| Formula | Symmetry | Theory | Maximum longitudinal piezoelectric stress coefficient [C/m2] | Maximum longitudinal piezoelectric strain coefficient [pC/N] | Largest shear piezoelectric strain constant [pC/N] | d_h [pC/N] | Lowest principal piezoelectric d coefficient (E ∥ polar axis) [pC/N] | Largest transverse piezoelectric stress coefficient e31,f of a film clamped in plane [C/m2] |
|---|---|---|---|---|---|---|---|---|
| Mg2Cr3O8 | P63mc | r²SCAN | 0.36 | 3.0 | 5.9 | 0.6 | -1.2 | 0.45 |